DFT results

At the r²SCAN+rVV10 level, Ag3SbTe4 (space group #121) shows a D_calc of 6.10 g cm⁻³, an energy above the convex hull of competing phases of 81 meV atom⁻¹ and a cohesive energy of the solid of 2.80 eV per atom.
At the r2SCAN level, strontium magnesium nitride (SrMg2N2) (space group #164) (remark: no self-trapped carrier was found) shows a hole self-trapping energy of 0.00 eV.
According to r2SCAN, a (111)-oriented surface of cobalt ruthenium boride (CoRu2B2) (space group #127) has a surface energy of 2.51 J m⁻².
At the HSE06 level, Sb2O2S (space group #58) shows a calculated Eg of 1.26 eV.
According to r2SCAN, zirconium tantalum nitride (ZrTaN) (space group #129) has a D_calc of 10.95 g cm⁻³, an energy above the convex hull of competing phases of 33 meV atom⁻¹, a cohesive energy of the solid of 7.42 eV per atom and a DOS at EF of 0.47 per eV per atom.
According to the study of a defect in HSE06 (with r²SCAN's lattice and size correction), substitutional Ti on the Sc site (Ti(Sc)) in C-type scandium oxide has a HSE06 donor charge transition level below the conduction band minimum of 2.06 eV, an EA − E_VBM of the defect (HSE06) of 5.36 eV and a deepest defect level from the nearest band edge (HSE06) of 2.06 eV.
At the r²SCAN+rVV10 level, sodium indium bromide (NaInBr4) (space group #19) shows a magnetic moment of 0.00 μB/atom.
At the HSE06 level, bismuth oxyselenide (Bi2O2Se) (space group #139) shows a calculated Eg of 1.09 eV.